First-principles data

Formula; Case; Method; Remark; Principal ¹⁹F hyperfine value (smallest in size) [MHz]; Principal ¹⁹F hyperfine value (middle in size) [MHz]; Principal ¹⁹F hyperfine value (largest in size) [MHz]; Core-polarization part of the isotropic ¹⁹F hyperfine coupling [MHz]
monoclinic Ga2O3; fluorine–magnesium defect pair (F_{O}–Mg_{Ga}), charge +1, spin 1/2, on the O site with 3 Ga at a mean 1.91 Å and the Ga site with 6 O at a mean 2.00 Å, about C1 symmetry, nucleus: F with 1 Ga at 1.90 Å and 1 Mg at 2.11 Å, part of the defect, 3.1 Å from the atom with the most spin; HSE06; in a test radical the isotropic part was over 25% off the all-electron value; -0.18; -4.85; -4.95; 0.47